tetragonal Cu2GaBSe4 in I-4 was studied in r2SCAN meta-GGA, where its ΔHf equals -0.4 eV/atom.
Within r2SCAN+rVV10, CsKTa2O6 in P4/mmm is found to have a ΔHf of -2.8 eV/atom.
Within r2SCAN meta-GGA, Sr2ScO4 in I4/mmm is found to have a ΔHf of -3.0 eV/atom.
Within r2SCAN meta-GGA, monoclinic KIn(CN2)2 in C2/c is found to have a ΔHf of -0.3 eV/atom.